With DFT (PBEsol), we obtain for Ag4CoCuSn2 in Pm, No. 6 (1/1 superlattice) an electronic density of states near the Fermi level (within about 0.4 eV) of 0.520 states/eV per atom, a spin polarization near the Fermi level of -21.81 % and a highest spin moment of any atom of 0.635 μB.

Calculations on LaPd2Ga2 in P4/nmm, No. 129 with r2SCAN meta-GGA yield an electronic density of states near the Fermi level (within about 0.4 eV) of 0.650 states/eV per atom.

With DFT (PBEsol), we obtain for AgCu2Au in P3m1, No. 156 an electronic density of states near the Fermi level (within about 0.4 eV) of 0.298 states/eV per atom.

With DFT (PBE), we obtain for PtSeTe in P3m1, No. 156 an electronic density of states near the Fermi level (within about 0.4 eV) of 0.317 states/eV per atom.

With DFT-LDA, we obtain for MoSiC2 in P63mc an electronic density of states near the Fermi level (within about 0.4 eV) of 0.440 states/eV per atom.

With LDA (VWN), we obtain for Pt2S2SeTe in Pm, No. 6 an electronic density of states near the Fermi level (within about 0.4 eV) of 0.252 states/eV per atom.

Calculations on ordered Ta0.5Nb0.5W2 in Cmmm, No. 65 (1/1 superlattice) with DFT (PBE) yield an electronic density of states near the Fermi level (within about 0.4 eV) of 0.476 states/eV per atom.

With DFT-LDA, we obtain for Fe2SbSe in P-6m2 an electronic density of states near the Fermi level (within about 0.4 eV) of 1.040 states/eV per atom, a spin polarization near the Fermi level of -32.26 % and a highest spin moment of any atom of 1.251 μB.